Calculated properties

Formula  System  Functional  Remark  0 K thermochemical threshold energy [eV]
ion-pair production in the gas phase (e + AsHI → AsI⁺ + H⁻ + e)  -  ωB97M-V//ωB97X-D3(BJ)  not checked against measurements  10.42
the gas-phase dissociative ionization e⁻ + SnF4(SMe2) → SnF4 + Me2S⁺ + 2 e⁻  -  B2GP-PLYP-D3(BJ)//ωB97X-D3(BJ)  not checked against measurements  9.55
the gas-phase dissociative ionization e⁻ + TiFCl3 → TiFCl2 + Cl⁺ + 2 e⁻  -  r²SCAN-D4//ωB97X-D3(BJ)  not checked against measurements  17.24
reaction IrOI(g) + e⁻ → IrI(g) + O⁻(g)  -  r²SCAN-D4//ωB97X-D3(BJ)  not checked against measurements; a ground state's spin is unsure  3.79
gas-phase dissociative electron attachment e⁻ + iPrNH2 → NHiPr + H⁻  parent molecule: isopropylamine  r²SCAN-D4//ωB97X-D3(BJ)  not checked against measurements  3.34
reaction PbF4(g) + e⁻ → PbF3(g) + F⁻(g)  -  ωB97M-V//ωB97X-D3(BJ)  not checked against measurements  -0.28
reaction CuO2(g) + e⁻ → CuO(g) + O⁻(g)  -  r²SCAN-D4//ωB97X-D3(BJ)  not checked against measurements; the double hybrid and the other functionals disagree; a ground state's spin is unsure  1.86
gas-phase dissociative ionization e⁻ + Sn(OH)(acac) → Sn(acac)⁺ + OH + 2 e⁻  acac: acetylacetonato  B2GP-PLYP-D3(BJ)//ωB97X-D3(BJ)  not checked against measurements  9.62
the gas-phase dissociative electron attachment e⁻ + LaCl2(SH) → LaCl2⁻ + SH  -  B2GP-PLYP-D3(BJ)//ωB97X-D3(BJ)  not checked against measurements  2.67
the gas-phase dissociative electron attachment e⁻ + Zn(OEt) → Zn + OEt⁻  -  CCSD(T)//ωB97X-D3(BJ)  not checked against measurements  -0.36
ionizing electron–BH(OH) collision producing BH + OH⁺ + 2e in the gas phase  -  PBE0-D3(BJ)//ωB97X-D3(BJ)  not checked against measurements  18.78
gas-phase dissociative ionization e⁻ + Et2S → CH3CH2SCH2CH2 + H⁺ + 2 e⁻  parent molecule: diethyl sulfide  B2GP-PLYP-D3(BJ)//ωB97X-D3(BJ)  not checked against measurements  17.74
the gas-phase dissociative ionization e⁻ + InMe2(OiPr) → InMe(OiPr) + CH3⁺ + 2 e⁻  -  ωB97M-V//ωB97X-D3(BJ)  not checked against measurements  12.41
gas-phase DEA pathway from AlH2(OSiH3) to the fragment anion SiH3O⁻ and its neutral counterpart AlH2  -  B2GP-PLYP-D3(BJ)//ωB97X-D3(BJ)  not checked against measurements  2.68
the gas-phase dissociative electron attachment e⁻ + YCl3(OMe2) → YCl3⁻ + Me2O  -  r²SCAN-D4//ωB97X-D3(BJ)  not checked against measurements  -0.20
gas-phase dissociative electron attachment e⁻ + SiCl2(NEt2) → SiCl(NEt2)⁻ + Cl  -  ωB97M-V//ωB97X-D3(BJ)  not checked against measurements  2.47
reaction ScH2(NH2)(g) + e⁻ → ScH(NH2)(g) + H⁻(g)  -  CCSD(T)//ωB97X-D3(BJ)  not checked against measurements  2.48
ionizing electron–InO(OH) collision producing InO + OH⁺ + 2e in the gas phase  -  CCSD(T)//ωB97X-D3(BJ)  not checked against measurements  16.07
gas-phase DI channel e⁻ + C2F5Br → 2e⁻ + CF3CFBr⁺ + F  parent molecule: bromopentafluoroethane  r²SCAN-D4//ωB97X-D3(BJ)  -  13.65
reaction TiOF2(g) + e⁻ → TiF2(g) + O⁻(g)  -  r²SCAN-D4//ωB97X-D3(BJ)  not checked against measurements  5.47
gas-phase EI fragmentation pathway AsOF + e⁻ → AsO + F⁺ + 2e⁻  -  PBE0-D3(BJ)//ωB97X-D3(BJ)  not checked against measurements  22.16
electron-impact cracking of GeCl2(OH)2 gas to GeCl2(OH)⁺ + OH + 2e⁻  -  r²SCAN-D4//ωB97X-D3(BJ)  not checked against measurements  12.40
gas-phase EI fragmentation pathway TaCl3Br2 + e⁻ → TaCl3Br + Br⁺ + 2e⁻  -  PBE0-D3(BJ)//ωB97X-D3(BJ)  not checked against measurements  14.70
dissociative (e,2e) reaction of gas-phase BiF yielding Bi⁺ and atomic F  -  B2GP-PLYP-D3(BJ)//ωB97X-D3(BJ)  not checked against measurements; an atom's spin-orbit lowering may be too small  11.15
gas-phase dissociative electron attachment e⁻ + GeCl3(OtBu) → GeCl2(OtBu)⁻ + Cl  -  ωB97M-V//ωB97X-D3(BJ)  not checked against measurements  0.38
the gas-phase ion-pair formation e⁻ + ZrCl2Br → ZrCl2⁺ + Br⁻ + e⁻  -  B2GP-PLYP-D3(BJ)//ωB97X-D3(BJ)  not checked against measurements  8.66
ionizing electron–Pt(C2H4)(CO)3 collision producing Pt(C2H4)(CO)2 + CO⁺ + 2e in the gas phase  -  B2GP-PLYP-D3(BJ)//ωB97X-D3(BJ)  not checked against measurements  14.32
the gas-phase dissociative electron attachment e⁻ + SbMe3 → SbMe2 + CH3⁻  -  B2GP-PLYP-D3(BJ)//ωB97X-D3(BJ)  not checked against measurements  2.49
gas-phase dissociative ionization e⁻ + Co(CO)2(NO)(NCMe) → Co(CO)2(NCMe)⁺ + NO + 2 e⁻  NCMe: acetonitrile  PBE0-D3(BJ)//ωB97X-D3(BJ)  not checked against measurements  7.60
gas-phase dissociative electron attachment e⁻ + MnMe2 → MnMe + CH3⁻  -  r²SCAN-D4//ωB97X-D3(BJ)  not checked against measurements; a ground state's spin is unsure  2.69
gas-phase dissociative electron attachment e⁻ + 2-C4F6 → CF3CCCF2⁻ + F  parent molecule: hexafluoro-2-butyne  ωB97M-V//ωB97X-D3(BJ)  not checked against measurements  2.66
gas-phase dissociative ionization e⁻ + GaMe2(tBu) → GaMe(tBu) + CH3⁺ + 2 e⁻  -  B2GP-PLYP-D3(BJ)//ωB97X-D3(BJ)  not checked against measurements  12.90